Compound; Symmetry; Method; Effective mass of electrons [mₑ]
InGa5Se5S; Cm; rVV10; 0.07
ScInTe3; Cmc2_1; rVV10; 0.43